Simulation summary

At the HSE06 level, Ba8Ca2V6O25 (P3, No. 143) shows a computed band gap of 3.87 eV.
At the HSE06 level, HfTiO4 (C2/m, No. 12) shows a computed least direct gap of 4.60 eV.
At the r²SCAN, against HSE06's band edges level, an interstitial hydrogen atom in Sr4Sb2O (I4mm, No. 107) shows a defect's donor level, below the conduction-band bottom of 0.97 eV, a defect's acceptor level, above the valence-band top of 0.60 eV, a defect's deepest level, from the nearer band edge of 0.60 eV and a formation energy of interstitial H⁺ at the valence-band top of 0.79 eV.
At the rev-vdW-DF2 level, TlO(NO3) (Aem2, No. 39) shows a net magnetic moment of 0.00 μB per atom.
At the r2SCAN level, Zr3Sn (P4/mmm, No. 123) (nonmagnetic calculation) shows a formation energy of -0.36 eV per atom.
According to r²SCAN+rVV10, Cu11Mg2BeInSn5Te20 (I-4, No. 82) has a shear modulus of 22 GPa and a Young's modulus of 57 GPa.
At the r2SCAN level, Na15Ag(CN2)8 (Cm, No. 8) shows a bulk modulus of 48 GPa.
At the r2SCAN level, NaAg3Ru4O12 (R-3m, No. 166) shows a computed band gap of 0.40 eV.